DFT results

At the ωB97M-V/SMD//B3LYP-D4 with 12 explicit outer waters and a learned potential's vibrations level, the aqueous conversion of [Pb(NH2OH)(H2O)5]²⁺ (pentagonal pyramidal, singlet, ligand bound by 1 O on N, protonated at amine N) to [Pb(NH2OH)(H2O)4]²⁺ (square pyramidal, singlet, ligand bound by 1 O on N, protonated at amine N) (balanced by liquid water; ligand, in any protonation state: hydroxylamine) (remark: not checked against measurements; unsure by about 10 kJ/mol) shows a standard Gibbs energy difference (products − reactants) at 25 °C of 2.0 kJ/mol. According to r2SCAN-D4/SMD//B3LYP-D4 with no outer waters, the aqueous conversion of [Hg(NH3)(OH)(H2O)2]⁺ (distorted seesaw, singlet) to [Hg(NH3)(OH)(H2O)]⁺ (T-shaped, singlet) (balanced by liquid water) (remark: not checked against measurements) has a standard Gibbs energy difference (products − reactants) at 25 °C of -2.5 kJ/mol. According to ωB97M-V/SMD//B3LYP-D4 with no outer waters, the aqueous conversion of [In(HPO4)(H2O)5]⁺ (octahedral, singlet, ligand bound by 1 phosphoryl O, protonated at phosphoryl O) to [In(HPO4)(H2O)4]⁺ (octahedral, singlet, ligand bound by 2 phosphoryl O, protonated at phosphoryl O) (balanced by liquid water; ligand, in any protonation state: phosphate) (remark: not checked against measurements) has a standard Gibbs energy difference (products − reactants) at 25 °C of 11.6 kJ/mol. According to ωB97M-V/SMD//B3LYP-D4 with no outer waters, the aqueous conversion of [In(C4H13N3)(H2O)3]³⁺ (distorted octahedral, singlet, ligand bound by 3 amine N) to [In(C4H13N3)(H2O)4]³⁺ (capped trigonal prismatic, singlet, ligand bound by 3 amine N) (balanced by liquid water; ligand, in any protonation state: diethylenetriamine) (remark: not checked against measurements) has a standard Gibbs energy difference (products − reactants) at 25 °C of 14.7 kJ/mol. According to ωB97M-V/SMD//B3LYP-D4 with no outer waters, the aqueous conversion of [TeF(OH)3(H2O)] (distorted square pyramidal, singlet) to [TeF(OH)3(H2O)2] (octahedral, singlet) (balanced by liquid water) (remark: not checked against measurements) has a standard Gibbs energy difference (products − reactants) at 25 °C of 15.3 kJ/mol. According to ωB97M-V/SMD//B3LYP-D4 with 12 explicit outer waters and a learned potential's vibrations, the aqueous conversion of [Cu(CH3S)(H2O)2] (trigonal planar, singlet, ligand bound by 1 thiol S) to [Cu(CH3S)(H2O)] (linear, singlet, ligand bound by 1 thiol S) (balanced by liquid water; ligand, in any protonation state: methanethiolate) (remark: not checked against measurements; unsure by about 10 kJ/mol) has a standard Gibbs energy difference (products − reactants) at 25 °C of 6.0 kJ/mol. According to r2SCAN-D4/SMD//B3LYP-D4 with no outer waters, the aqueous conversion of [Y(C2H4NO2)(H2O)6]²⁺ (dodecahedral, singlet, ligand bound by 1 amine N and 1 carboxyl O) to [Y(C2H5NO2)(OH)(H2O)7]²⁺ (capped square antiprismatic, singlet, ligand bound by 1 carboxyl O, protonated at amine N) (balanced by liquid water; ligand, in any protonation state: glycinate) (remark: not checked against measurements) has a standard Gibbs energy difference (products − reactants) at 25 °C of 17.0 kJ/mol. According to ωB97M-V/SMD//B3LYP-D4 with no outer waters, the aqueous conversion of [Ta(O2)3(H2O)2]⁻ (distorted dodecahedral, singlet, ligand bound by 6 O) to [Ta(H2O2)(O2)2(OH)2]⁻ (pentagonal bipyramidal, singlet, ligand bound by 4 O and 1 OH, protonated at O and coordinated O) (balanced by liquid water; ligand, in any protonation state: peroxide) (remark: not checked against measurements) has a standard Gibbs energy difference (products − reactants) at 25 °C of 7.5 kJ/mol. At the r2SCAN-D4/SMD//B3LYP-D4 with no outer waters level, the aqueous conversion of [CeCl2(H2O)6]²⁺ (square antiprismatic, singlet) to [CeCl2(H2O)5]²⁺ (pentagonal bipyramidal, singlet) (balanced with H2O(l)) (remark: not checked against measurements) shows a standard Gibbs energy difference (products − reactants) at 25 °C of 15.8 kJ/mol. At the r2SCAN-D4/SMD//B3LYP-D4 with no outer waters level, the aqueous conversion of [In(NH2OH)2(H2O)4]³⁺ (octahedral, singlet, ligand bound by 2 O on N, protonated at amine N ×2) to [In(NH2OH)2(H2O)5]³⁺ (capped octahedral, singlet, ligand bound by 2 O on N, protonated at amine N ×2) (balanced by liquid water; ligand, in any protonation state: hydroxylamine) (remark: not checked against measurements) shows a standard Gibbs energy difference (products − reactants) at 25 °C of 11.7 kJ/mol. At the r2SCAN-D4/SMD//B3LYP-D4 with no outer waters level, the aqueous conversion of [Ti(C2H5NO2)(OH)3(H2O)2]⁺ (distorted octahedral, singlet, ligand bound by 1 carboxyl O, protonated at amine N) to [TiO(C2H5NO2)(OH)(H2O)2]⁺ (square pyramidal, singlet, ligand bound by 1 carboxyl O, protonated at amine N) (balanced by liquid water; ligand, in any protonation state: glycinate) (remark: not checked against measurements) shows a standard Gibbs energy difference (products − reactants) at 25 °C of 12.7 kJ/mol. At the ωB97M-V/SMD//B3LYP-D4 with no outer waters level, the aqueous conversion of [Ti(C2O4)(OH)3(H2O)]⁻ (distorted octahedral, singlet, ligand bound by 2 carboxyl O) to [Ti(C2O4)(OH)3]⁻ (trigonal bipyramidal, singlet, ligand bound by 2 carboxyl O) (balanced by liquid water; ligand, in any protonation state: oxalate) (remark: not checked against measurements) shows a standard Gibbs energy difference (products − reactants) at 25 °C of 4.9 kJ/mol. According to LC-ωPBE-D3(BJ)/SMD//B3LYP-D4 with no outer waters, the aqueous conversion of [CoI(H2O)5]⁺ (octahedral, quartet) to [CoI(H2O)4]⁺ (trigonal bipyramidal, quartet) (balanced by liquid water) (remark: not checked against measurements) has a standard Gibbs energy difference (products − reactants) at 25 °C of 8.9 kJ/mol. At the ωB97M-V/SMD//B3LYP-D4 with 12 explicit outer waters and a learned potential's vibrations level, the aqueous conversion of [Bi(C3H4N2)(OH)(H2O)5]²⁺ (pentagonal bipyramidal, singlet, ligand bound by 1 ring N, protonated at ring N) to [Bi(C3H4N2)(OH)(H2O)4]²⁺ (pentagonal pyramidal, singlet, ligand bound by 1 ring N, protonated at ring N) (balanced by liquid water; ligand, in any protonation state: imidazole) (remark: not checked against measurements; unsure by about 10 kJ/mol) shows a standard Gibbs energy difference (products − reactants) at 25 °C of 1.0 kJ/mol. At the ωB97M-V/SMD//B3LYP-D4 with no outer waters level, the aqueous conversion of [CoF4(H2O)2]⁻ (octahedral, singlet) to [CoF4(H2O)2]⁻ (octahedral, quintet) (remark: not checked against measurements) shows a standard Gibbs energy difference (products − reactants) at 25 °C of -13.4 kJ/mol. At the PBE0-D3(BJ)/SMD//B3LYP-D4 with no outer waters level, the aqueous conversion of [Cu(C4H13N3)(H2O)]⁺ (roughly tetrahedral, singlet, ligand bound by 3 amine N) to [Cu(C4H13N3)]⁺ (T-shaped, singlet, ligand bound by 3 amine N) (balanced by liquid water; ligand, in any protonation state: diethylenetriamine) (remark: not checked against measurements) shows a standard Gibbs energy difference (products − reactants) at 25 °C of -9.5 kJ/mol. According to r2SCAN-D4/SMD//B3LYP-D4 with no outer waters, the aqueous conversion of [In(C2F3O2)(H2O)5]²⁺ (octahedral, singlet, ligand bound by 1 carboxyl O) to [In(C2F3O2)(H2O)6]²⁺ (pentagonal bipyramidal, singlet, ligand bound by 1 carboxyl O) (balanced by liquid water; ligand, in any protonation state: trifluoroacetate) (remark: not checked against measurements) has a standard Gibbs energy difference (products − reactants) at 25 °C of 13.7 kJ/mol. According to ωB97M-V/SMD//B3LYP-D4 with no outer waters, the aqueous conversion of [Fe(CN)(H2O)5]²⁺ (octahedral, sextet, ligand bound by 1 C) to [Fe(HCN)(OH)(H2O)5]²⁺ (pentagonal bipyramidal, sextet, ligand bound by 1 N, protonated at C) (balanced by liquid water; ligand, in any protonation state: cyanide) (remark: not checked against measurements) has a standard Gibbs energy difference (products − reactants) at 25 °C of 19.8 kJ/mol. At the r2SCAN-D4/SMD//B3LYP-D4 with no outer waters level, the aqueous conversion of [Zn(H2PO4)(H2O)5]⁺ (octahedral, singlet, ligand bound by 1 phosphoryl O, protonated at phosphoryl O ×2) to [Zn(H2PO4)(H2O)4]⁺ (trigonal bipyramidal, singlet, ligand bound by 1 phosphoryl O, protonated at phosphoryl O ×2) (balanced by liquid water; ligand, in any protonation state: phosphate) (remark: not checked against measurements) shows a standard Gibbs energy difference (products − reactants) at 25 °C of 14.7 kJ/mol. According to ωB97M-V/SMD//B3LYP-D4 with 12 explicit outer waters and a learned potential's vibrations, the aqueous conversion of [Fe(CN)2(H2O)4]⁺ (octahedral, sextet, ligand bound by 2 C) to [Fe(CN)(HCN)(OH)(H2O)3]⁺ (octahedral, sextet, ligand bound by 1 C and 1 N, protonated at C) (balanced by liquid water; ligand, in any protonation state: cyanide) (remark: not checked against measurements; unsure by about 10 kJ/mol) has a standard Gibbs energy difference (products − reactants) at 25 °C of 21.0 kJ/mol. According to r2SCAN-D4/SMD//B3LYP-D4 with no outer waters, the aqueous conversion of [Cu(C5HF6O2)(H2O)2] (distorted tetrahedral, singlet, ligand bound by 2 carbonyl O) to [Cu(C5HF6O2)(H2O)3] (seesaw, singlet, ligand bound by 1 carbonyl O) (balanced by liquid water; ligand, in any protonation state: hexafluoroacetylacetonate) (remark: not checked against measurements) has a standard Gibbs energy difference (products − reactants) at 25 °C of 21.3 kJ/mol. At the r2SCAN-D4/SMD//B3LYP-D4 with no outer waters level, the aqueous conversion of [Sr(SO4)(H2O)7] (dodecahedral, singlet, ligand bound by 1 sulfuryl O) to [Sr(SO4)(H2O)6] (pentagonal bipyramidal, singlet, ligand bound by 1 sulfuryl O) (balanced by liquid water; ligand, in any protonation state: sulfate) (remark: not checked against measurements) shows a standard Gibbs energy difference (products − reactants) at 25 °C of 1.6 kJ/mol. At the r2SCAN-D4/SMD//B3LYP-D4 with no outer waters level, the aqueous conversion of [RuF(OH)3(H2O)2]⁻ (octahedral, doublet) to [RuF(OH)3]⁻ (square planar, quartet) (balanced by liquid water) (remark: not checked against measurements) shows a standard Gibbs energy difference (products − reactants) at 25 °C of -41.9 kJ/mol. According to ωB97M-V/SMD//B3LYP-D4 with 12 explicit outer waters and a learned potential's vibrations, the aqueous conversion of [Y(C2H4NO2)(H2O)6]²⁺ (square antiprismatic, singlet, ligand bound by 1 amine N and 1 carboxyl O) to [Y(C2H5NO2)(OH)(H2O)6]²⁺ (square antiprismatic, singlet, ligand bound by 1 carboxyl O, protonated at amine N) (balanced by liquid water; ligand, in any protonation state: glycinate) (remark: not checked against measurements; unsure by about 10 kJ/mol) has a standard Gibbs energy difference (products − reactants) at 25 °C of 25.0 kJ/mol. At the PBE0-D3(BJ)/SMD//B3LYP-D4 with no outer waters level, the aqueous conversion of [Ga(SO3)(H2O)5]⁺ (octahedral, singlet, ligand bound by 1 O) to [Ga(SO3)(H2O)4]⁺ (octahedral, singlet, ligand bound by 2 O) (balanced by liquid water; ligand, in any protonation state: sulfite) (remark: not checked against measurements) shows a standard Gibbs energy difference (products − reactants) at 25 °C of 9.4 kJ/mol. At the ωB97M-V/SMD//B3LYP-D4 with no outer waters level, the aqueous conversion of [Ta(C5H7O2)(OH)4] (octahedral, singlet, ligand bound by 2 carbonyl O) to [TaO(C5H7O2)(OH)2] (square pyramidal, singlet, ligand bound by 2 carbonyl O) (balanced by liquid water; ligand, in any protonation state: acetylacetonate) (remark: not checked against measurements) shows a standard Gibbs energy difference (products − reactants) at 25 °C of 24.2 kJ/mol. According to ωB97M-V/SMD//B3LYP-D4 with 12 explicit outer waters and a learned potential's vibrations, the aqueous conversion of [HfCl(OH)2(H2O)4]⁺ (pentagonal bipyramidal, singlet) to [HfCl(OH)2(H2O)5]⁺ (dodecahedral, singlet) (balanced by liquid water) (remark: not checked against measurements; unsure by about 10 kJ/mol) has a standard Gibbs energy difference (products − reactants) at 25 °C of 28.0 kJ/mol. According to LC-ωPBE-D3(BJ)/SMD//B3LYP-D4 with no outer waters, the aqueous conversion of [Y(C2H4NO2)(H2O)6]²⁺ (dodecahedral, singlet, ligand bound by 1 amine N and 1 carboxyl O) to [Y(C2H4NO2)(H2O)7]²⁺ (capped square antiprismatic, singlet, ligand bound by 1 amine N and 1 carboxyl O) (balanced by liquid water; ligand, in any protonation state: glycinate) (remark: not checked against measurements) has a standard Gibbs energy difference (products − reactants) at 25 °C of 23.2 kJ/mol. At the LC-ωPBE-D3(BJ)/SMD//B3LYP-D4 with no outer waters level, the aqueous conversion of [RuO2F(OH)2]⁻ (trigonal bipyramidal, singlet) to [RuO2F(OH)2]⁻ (trigonal bipyramidal, triplet) (remark: not checked against measurements; a closed shell was kept, though an open one is lower) shows a standard Gibbs energy difference (products − reactants) at 25 °C of -12.8 kJ/mol. According to LC-ωPBE-D3(BJ)/SMD//B3LYP-D4 with no outer waters, the aqueous conversion of [ZrF3(OH)(H2O)4] (dodecahedral, singlet) to [ZrF3(OH)(H2O)3] (capped octahedral, singlet) (balanced with H2O(l)) (remark: not checked against measurements) has a standard Gibbs energy difference (products − reactants) at 25 °C of -4.1 kJ/mol. At the PBE0-D3(BJ)/SMD//B3LYP-D4 with no outer waters level, the aqueous conversion of [Sn(NO3)(OH)3(H2O)2] (octahedral, singlet, ligand bound by 1 O) to [Sn(NO3)(OH)3(H2O)] (trigonal bipyramidal, singlet, ligand bound by 1 O) (balanced by liquid water; ligand, in any protonation state: nitrate) (remark: not checked against measurements) shows a standard Gibbs energy difference (products − reactants) at 25 °C of 6.1 kJ/mol. At the LC-ωPBE-D3(BJ)/SMD//B3LYP-D4 with no outer waters level, the aqueous conversion of [Sc(C5H7O2)(H2O)5]²⁺ (capped trigonal prismatic, singlet, ligand bound by 2 carbonyl O) to [Sc(C5H7O2)(H2O)6]²⁺ (square antiprismatic, singlet, ligand bound by 2 carbonyl O) (balanced by liquid water; ligand, in any protonation state: acetylacetonate) (remark: not checked against measurements) shows a standard Gibbs energy difference (products − reactants) at 25 °C of 17.8 kJ/mol.